Within HISS, vanadium (V, which isn't a vacancy) on Si's site in diamond cubic Si [Fd-3m] (net spin 1 μB at charge 0 and 2 μB at charge -1) (remark: the spin is unsure; such values missed their lab check) is found to have an E_rel (q = 0, from the q = -1 geometry) of 0.04 eV, a Huang–Rhys factor in charge state 0, starting from the geometry of charge state -1 of 1.4, an effective phonon energy at charge 0, 0/-1 configuration coordinate of 30 meV, an E_rel (q = -1, from the q = 0 geometry) of 0.04 eV, a Huang–Rhys factor in charge state -1, starting from the geometry of charge state 0 of 1.4 and an effective phonon energy at charge -1, 0/-1 configuration coordinate of 30 meV.